| crystal | space group | case | method | result | expt. |
|---|---|---|---|---|---|
| Ge₃Si₅ | P4̄m2, no. 115 | +3.6% biaxial strain in the (110) plane | PBEsol on HSE06 bands+SOC | isotropic average of the electron mobility at room temperature 1433 cm² V⁻¹ s⁻¹; average electron mobility in the strained plane at room temperature 1993 cm² V⁻¹ s⁻¹; mobility of electrons along the normal to the strained plane at room temperature 313.3 cm² V⁻¹ s⁻¹; hole mobility μh at room temperature (averaged over directions) 14440 cm² V⁻¹ s⁻¹; average μh in the strain plane at room temperature 12410 cm² V⁻¹ s⁻¹; hole mobility μ⊥ at room temperature (perpendicular to the strain plane) 18490 cm² V⁻¹ s⁻¹ | - |
| KTe₂Y | R3m, no. 160 | - | PBEsol on HSE06 bands+SOC | isotropic average of the electron mobility at room temperature 25.37 cm² V⁻¹ s⁻¹; ab-plane electron mobility μe at room temperature 31.45 cm² V⁻¹ s⁻¹; electron mobility along the c axis at room temperature 13.22 cm² V⁻¹ s⁻¹; hole mobility μh at room temperature (averaged over directions) 43.06 cm² V⁻¹ s⁻¹; hole mobility perpendicular to the c axis at room temperature 62.63 cm² V⁻¹ s⁻¹; hole mobility along the c axis at room temperature 3.915 cm² V⁻¹ s⁻¹ | - |
| MgO₄Zn₃ | Cmmm, no. 65 | -3.6% uniaxial strain along [100] | PBEsol on HSE06 bands+SOC | isotropic average of the electron mobility at room temperature 262.2 cm² V⁻¹ s⁻¹; μe along the stress axis at room temperature 274.9 cm² V⁻¹ s⁻¹; μn (⊥ stress, avg., 300 K) 255.9 cm² V⁻¹ s⁻¹ | - |
| wurtzite indium mononitride | P6₃mc, no. 186 | +5.4% shear strain between [1-100] and [11-20] | PBEsol on HSE06 bands+SOC | isotropic average of the electron mobility at room temperature 5622 cm² V⁻¹ s⁻¹ | InN (wurtzite, P63mc): electron mobility = 3200 cm²/(V s) (298 K, low doping) |